First-principles data

GGA-PBEsol gives tetragonal Ti₃NbRu₃Co [P4mm] a bulk modulus of 222 GPa.

PET-OMat-S (machine-learned potential) gives MgNbVO6 [Cm] a bulk modulus of 91 GPa.

SevenNet-l3i5 (machine-learned potential) predicts that tetragonal VNbTaO₆ [P4₂nm] (remark: not the ground state) has a bulk modulus of 191 GPa.

Stillinger-Weber (force field) predicts that Cd2Zn3Te5 [I-4m2] has a bulk modulus of 48 GPa.

MACE-MPA-0 (machine-learned potential) gives Ru2CoAl4 [R-3m] a bulk modulus of 159 GPa.

GGA-PBEsol gives orthorhombic Co₂PtMn [Pmmm] (remark: not the ground state) a bulk modulus of 199 GPa.

PET-OMat-S (machine-learned potential) gives hexagonal WMoN₂ [P6̄m2] (lattice parameters set to NbMoN₂ values) (remark: doubtful: the result may have an error that comes from the set-up or the analysis) a bulk modulus of 297 GPa.

rev-vdW-DF2 gives ZrTe2 [R-3m] a bulk modulus of 26 GPa.

r²SCAN gives tetragonal Zr₂Cu₂GeSiSb₂ [P4̄m2] a bulk modulus of 108 GPa.

MACE-MPA-0 (machine-learned potential) predicts that TiCu2Al [P4/mmm] has a bulk modulus of 134 GPa.

GGA-PBEsol gives Y3PdNiCuGa3 [P-6] (on the lattice of Y3PdNiCuAl3) a bulk modulus of 90 GPa.

PET-OMat-S (machine-learned potential) gives hexagonal GdCu₂Al₃ [P6/mmm] a bulk modulus of 93 GPa.

GFN1-xTB (tight binding) gives Al8P7As [Fmm2] a bulk modulus of 69 GPa.

SevenNet-l3i5 (machine-learned potential) gives tetragonal TiZnMg₂ [P4/mmm] a bulk modulus of 63 GPa.

MACE-MPA-0 (machine-learned potential) gives tetragonal FeCo₂In [P4/mmm] a bulk modulus of 169 GPa.

PET-OMat-S (machine-learned potential) gives tetragonal V₅CuSi₂ [P4̄m2] a bulk modulus of 168 GPa.